Computed values

Crystal & Case & Theory & Result \\
\hline
gaseous Zr(CH2tBu)(NMe2)3 & - & PBE0-D3(BJ) & Zr-C bond length (central atom to ligand) 2.276 Å; Zr-N bond length (central atom to ligand) 2.033 Å; intrinsic atomic orbital charge on the central Zr 1.35 e; Bader charge of the central Zr atom 2.32 e \\
gaseous ZrMeF3 & name: trifluoro(methyl)zirconium & ωB97X-D3(BJ) & zirconium–carbon distance 2.202 Å; center-to-ligand Zr-F separation 1.905 Å; bond angle ∠(C–Zr–F) 107 °; F-Zr-F bond angle 112 ° \\
gaseous ZrMeF3⁻ & doublet, anion of: trifluoro(methyl)zirconium & ωB97X-D3(BJ) & zirconium–carbon distance 2.291 Å; center-to-ligand Zr-F separation 1.991 Å; θ$_{min}$(C–Zr–F) 93 °; ∠(C–Zr–F)_max 134 °; min ∠F-Zr-F 99 °; ∠(F–Zr–F)_max 149 ° \\
gaseous Zr(CH2SiMe3)(NMe2)3 & - & PBE0-D3(BJ) & Zr-C bond length (central atom to ligand) 2.268 Å; Zr-N bond length (central atom to ligand) 2.033 Å; intrinsic atomic orbital charge on the central Zr 1.37 e; Bader charge of the central Zr atom 2.33 e \\